Calculations on Co6 Mn1 Sc4 Ti1 (P$\bar{3}$m1, trigonal) with PET-OMat-S (machine-learned potential) (remark: without LO-TO splitting) yield a highest phonon wavenumber at q = 0 (without LO–TO splitting) of 294 cm⁻¹.

With r2SCAN+D3(BJ), we obtain for C4H9Cl2F3O3PSeSb (P21/c) (remark: without LO-TO splitting) a highest phonon wavenumber at q = 0 (without LO–TO splitting) of 3171 cm⁻¹.